Calculated properties

* aluminium (space group Fm-3m, No. 225), (111) cleavage through a layer of substitutional Te on Al sites, 3.63 Te atoms/nm² (1 per 4 primitive surface cells), charge-neutral supercell, cleaved between atomic layers 2.30 Å apart: PBEsol on rescaled r2SCAN geometries (remark: not checked against measurements; the guests' form in the crystal is probably only metastable) change in the rigid work of separation per Te atom (from the pure crystal's) -0.89 eV, peak traction (in rigid separation, estimated at r2SCAN's peak opening) 8.49 GPa, relative change in the peak traction (from the pure crystal's, estimated at r2SCAN's peak opening) -30.1 %